First-principles data

Q: What does r2SCAN meta-GGA give for the yttrium lutetium tantalum oxide YLuTa<sub>2</sub>O<sub>8</sub> in I-4 (remark: doubtful: the cell and its end members may not have kept one structure)?
A: The alloy formation enthalpy from the I41/a parent compounds LuTaO<sub>4</sub> and YTaO<sub>4</sub> is 0.991 meV/atom.